| crystal | symmetry | case | method | electron affinity (EA) [eV] |
|---|---|---|---|---|
| MgRh2SnO6 | R3 | (10-11) surface, ending in half a plane of O over Rh, O, O and Sn, from the bulk band edges | HSE06 | 3.60 |
| Mg3CdO4 | Pmn21 | (110) surface, ending in CdO over MgO, from the bulk band edges | r2SCAN | 3.25 |
| GaTaO4(111) surface | C2/m | outermost layer O, subsurface TaO and Ga, from the bulk band edges | HSE06 | 2.92 |
| Fe2GeO4 | I41/a | (001) surface, ending in half a plane of Fe2O4 over Ge, Fe2O4 and Ge, from the bulk band edges | r²SCAN+U | 4.68 |
| MgHg3Se4(101) surface | I-42m | outermost layer half a layer of Hg, subsurface Se and Hg, from the bulk band edges | HSE06 | 5.67 |
| Mg(ClO4)2·2H2O(001) surface | C2/m | outermost layer O, subsurface Cl, from the bulk band edges | HSE06 | 2.46 |
| GaVO3(10-10) surface | P6_3/mmc | outermost layer GaO2, subsurface V2O2, from the bulk band edges | r²SCAN+U | 3.54 |
| RuAsTe | P21/c | (100) surface, ending in Te over Ru, from the bulk band edges | HSE06 | 3.77 |